Computed values

Calculations on cubic zinc dioxide with DFT (r2SCAN) yield a static relative permittivity of 9.9.
Calculations on Mg6Se5S in P-62m with r2SCAN+D4 yield a static relative permittivity of 14.3.